Simulation summary

[r2SCAN meta-GGA] WC (P-6m2), dissolved In, rich limits set by the pure elements or spontaneous vacancies, ignoring other compounds (remark: this method missed its lab check): equilibrium E_a for W-vacancy-assisted diffusion from the ground-state site, W-rich = 9.79 eV, equilibrium activation energy for diffusion by the W vacancy mechanism, relative to its most stable site (C-rich limit) = 9.32 eV
[transition-state theory on r2SCAN+rVV10] single Cu adatom on the Zn(0001) surface (remark: this method missed its lab check on barriers; only a scale, as the barrier is under 3 kT): per-path rate constant for hopping in the lowest-barrier direction at 25 °C = 8.7e+11 s⁻¹, per-path rate constant for hopping in the lowest-barrier direction at 100 °C = 1.1e+12 s⁻¹, per-path rate constant for hopping in the lowest-barrier direction at 250 °C = 1.3e+12 s⁻¹, per-path rate constant for hopping in the lowest-barrier direction at 400 °C = 1.5e+12 s⁻¹
[HSE06 on r2SCAN geometries] interstitial Li in amorphous GeSe, q = +1, E_F = E_g/2 above the VBM, average of the lowest-energy sites of all cells (remark: not checked against measurements; a learned potential made the glass): incorporation energy relative to an isolated Li atom = -3.26 eV
[PBEsol on HSE06 geometries] rock-salt MgO, N_O-v_O complex, charge 0, spin 1/2, about C2v symmetry, nucleus: Mg with 1 N at 2.04 Å and 4 O at 2.04 to 2.13 Å, 3.14 Å from the atom with the most spin, mean of 2 alike (remark: the isotropic part lacks core polarization): ²⁵Mg Fermi contact term a_iso = -3.31 MHz, axial component b of the ²⁵Mg hyperfine tensor (A_∥ = A_iso + 2b) = -0.98 MHz
[rev-vdW-DF2] a single Ge adatom on monolayer 1T-HfS2 (remark: the same calculation in r2SCAN+rVV10 missed its lab check on barriers): E_a for hopping along the fast-diffusion direction = 0.483 eV
[PBEsol on r2SCAN+rVV10 geometries] Al-site vacancy defect within a 180° ferroelectric domain wall lying in the (21-30) plane of wurtzite AlN, IDB* domain wall, kink-to-kink distance 2½ cells, step carried by the kinks already present, charge state q = -3, planar defect density of 1 per 123 Å² of wall (remark: not checked against measurements; uncorrected for its images' field, which can attract the wall): E_a for domain-wall motion past the defect (overall, easy direction) = 2.147 eV, E_a for domain-wall motion past the defect (overall, hard direction) = 2.191 eV
[HSE06 on r2SCAN+rVV10 geometries] AbC/AcB structure of antiparallel (AP) bilayer MgCl2, site order: bottom to top, uppercase = anion (remark: not checked against measurements; the conduction edge is a shallow state that may depend on the vacuum's width): E_C(Γ) − E_vac,top = -1.797 eV, contribution of layer 1 from the bottom to the conduction band minimum = 51 %, contribution of layer 2 from the bottom to the conduction band minimum = 49 %
[r2SCAN meta-GGA] TaC (Fm-3m), vacancy-mediated migration of K, substituting for Ta, as a complex with a vacant Ta site: Bader charge of K in the lowest-energy configuration = 0.56 e, magnetic moment of K in the lowest-energy state = 0 Bohr magnetons, ground-state relaxation volume = 5.6 Å³, minimum K-C distance in the ground state = 2.38 Å